First-principles data

formula, symmetry, system, theory, average nearest-neighbour interatomic distance [Å], vertical distance between the film's topmost and bottommost nuclei [Å], minimum nearest-neighbour distance [Å]
In2Ga3Sb5, I-4m2, "(100) facet, film 8.9 angstroms in thickness", HSE06, 2.702, 7.530, 2.634